First-principles data

hcp Gd (P63/mmc), (0001) surface, 8.5 Å film / GGA-PBEsol / largest atomic spin magnetic moment 7.059 μ_B
InN (F-43m), Ti substituting for In, 1 in 16 / r²SCAN / a-axis lattice constant 4.986 angstrom / average distance from the impurity site to the 4 nearest atoms 1.956 angstrom / lattice volume change on a per-atom basis -1.089 %
hexagonal MoP, (11-20)-oriented surface, d_slab = 4.8 Å / GGA-PBE / electron work function 4.78 eV
orthorhombic HfTiCrN3 (#44), (010)-oriented surface, d_slab = 6.5 Å / optB88-vdW (remark: doubtful: it includes the strain energy of another functional's geometry) / surface formation energy 1.56 J m⁻²
orthorhombic NaNO2 (#44), (010)-oriented surface, d_slab = 5.4 Å / GGA-PBE / IP 6.39 eV
Na2ZnHfO4 (C2/m), (010) surface, 4.7 Å film / r²SCAN / conduction band minimum below the vacuum level 2.49 eV
monoclinic ordered BiSbSe1.5Te1.5 (#8) / r2SCAN+rVV10 (remark: doubtful: the gap is so narrow that the bands may be inverted) / average electron effective mass 0.23 m0
BaRu2P2 (I4/mmm), (101) surface, 7.6 Å film / GGA-PBE / computed VBM–CBM gap 0.00 eV